Computed values

Task: estimate the DFT-PBEsol result for orthorhombic OsB2 (+1.2% biaxial strain parallel to (010)).
Answer: maximum first-shell Os–neighbour separation r_max 2.310 Å and perpendicular strain ε_⊥ along the (010) normal -0.790 %